Al3HfPd4 (R-3m, #166), zirconium-for-hafnium substitution (ZrHf), 1 in 4 | HSE06 | substitution energy 0.02 eV
CdHg6Te7 (Cm, #8), bismuth-for-tellurium substitution (BiTe) (site 2 of 7), 1 in 21 | r2SCAN+D3(BJ) | substitution energy 1.41 eV
O7SrV3 (Pmmn, #59), bismuth-for-vanadium substitution (Bi_V) (9-fold site), 1 in 12 | HSE06 (remark: doubtful: it includes the strain energy of another functional's geometry) | substitution energy 6.91 eV
Cu4MgPt (F-43m, #216), silver-for-magnesium substitution (AgMg), 1 in 4 | PET-OMat-S (machine-learned potential) | substitution energy 1.15 eV